Within LDA, a neutral Sb vacancy (next to 1 Al, 2 Ga and 1 In) in InGa$_{4}$AlSb$_{6}$ (space group #3) (24 atoms per supercell, pure elements as reference) (remark: doubtful: it includes the strain energy of another functional's geometry) is found to have a defect formation energy of 2.66 eV. Sc$_{4}$Rh$_{5}$In (space group #123) was studied in r2SCAN+D3(BJ)+SOC, where its computed gap between filled and empty levels equals 0.000 eV. Ni substituting for Bi (next to 3 S) in Bi3Te2S (space group P-3m1) (1 in 18) was studied in OFR2 (remark: doubtful: it includes the strain energy of another functional's geometry), where its substitution energy equals 1.52 eV. A P substitutional on O (site 2 of 2) in Sr$_{5}$CaO$_{6}$ (space group #12) (1-in-24 replacement) was studied in GGA-PBEsol, where its net spin moment of the cell equals 1 μB. Within rVV10, a neutral S vacancy (site 4 of 8) in ZrWMo$_{2}$S$_{8}$ (space group #156) (36 atoms per supercell, pure elements as reference) is found to have a defect formation energy of 3.27 eV. Within HSE, the (100) surface plane of CsTl$_{2}$NbTe$_{4}$ (space group #121) (16.4 Å slab) is found to have an ionization potential of 5.59 eV. Within r²SCAN, the (100) surface plane of Co$_{2}$PdSi$_{2}$ (space group #127) (13.2 Å slab) (remark: doubtful: the cells may be in different spin or electronic states, so their differences needn't come from the stated change) is found to have a surface energy of 2.35 J/m². A Co substitutional on Ru in RuIr$_{3}$ (space group #139) (1-in-8 replacement) was studied in r2SCAN+rVV10 (remark: doubtful), where its substitution energy equals 0.17 eV. Within r²SCAN, Cd substituting for In (site 3 of 5) in In5Al2P7 (space group P1) (1 in 10) is found to have a lattice constant a of 4.047 Å, a lattice constant b of 7.078 Å, a lattice constant c of 12.34 Å, a mean distance from the doped site to its 4 nearest neighbours of 2.552 Å and a change in volume per atom of -0.187 %. Within HSE, the (100) surface of YCu4Zn2 (space group I4/mmm) (9.5 Å film) is found to have a work function of 4.05 eV. ZrCu$_{2}$Sn (space group #194) was studied in HISS, where its density of states within about 0.4 eV of the Fermi level equals 0.171 states/eV per atom. The (100) surface plane of Ir$_{2}$CuO$_{6}$ (space group #136) (6.7 Å slab) was studied in GGA-PBEsol, where its density of states within about 0.2 eV of the Fermi level equals 0.608 states/eV per atom. A film with its surfaces parallel to the (001) planes of Mg$_{3}$PtPd (film thickness ca. 9 Å, Miller indices {110} in the underlying tetragonal lattice, Li substitution at the outermost Mg positions) was studied in GGA-PBEsol, where its mean distance to the nearest neighbour equals 2.577 Å, its height between the outermost atoms equals 7.160 Å and its distance from a replaced site to the nearest atom of the rest of the film equals 2.577 Å. The (11$\bar{2}$0) surface plane of AuPd$_{2}$InSn$_{2}$ (space group #164) (9.1 Å slab) was studied in HSE, where its density of states within about 0.2 eV of the Fermi level equals 0.357 states/eV per atom. The (100) surface plane of Sc$_{5}$GeTe$_{5}$ (space group #12) (6.0 Å slab) was studied in HSE, where its computed band gap equals 0.00 eV. Within PBEsol+SOC, the (11-20) surface of FrKCl2 (space group R-3m) (7.0 Å film) is found to have an ionization potential of 5.30 eV. Within HSE, the (100) surface of NbMoO4 (space group I-4m2) (7.9 Å film) is found to have a density of states within about 0.2 eV of the Fermi level of 0.170 states/eV per atom. The (010) surface plane of Ba$_{2}$ThCu$_{2}$S$_{5}$ (space group #12) (6.1 Å slab) was studied in r²SCAN, where its surface energy equals 0.91 J/m². Within HSE, a N substitutional on O (6-fold site) in Na$_{4}$NpO$_{5}$ (space group #87) (1-in-15 replacement) (remark: doubtful) is found to have a computed widest gap near the Fermi level of 2.069 eV. Ca$_{3}$Mg$_{2}$Cu$_{2}$P$_{4}$ (space group #164) was studied in HSE, where its computed widest gap near the Fermi level equals 0.989 eV and its computed gap between filled and empty levels equals 0.989 eV. Within LDA, a neutral Te vacancy (site 1 of 2) in Y$_{8}$SiBi$_{3}$Te$_{4}$ (space group #166) (32-atom host supercell) is found to have a density of states within about 0.4 eV of the Fermi level of 0.464 states/eV per atom. Rh$_{5}$Cu (space group #123) was studied in LDA, where its density of states within about 0.2 eV of the Fermi level equals 1.340 states/eV per atom. Within SevenNet-l3i5 (machine-learned potential), Pb$_{2}$O$_{3}$ (lead sesquioxide) (space group #62) is found to have an energy of formation of -0.94 eV per atom. In the lab, Pb2O3 (P21/c) shows a formation enthalpy of -491.7 kJ/mol, or -1.019 eV/atom (298 K). Within SCAN+rVV10, a neutral native As interstitial in SrRhAs (space group #194) (24 atoms per supercell, pure elements as reference) (remark: doubtful: it includes the strain energy of another functional's geometry) is found to have a defect formation energy of 0.34 eV.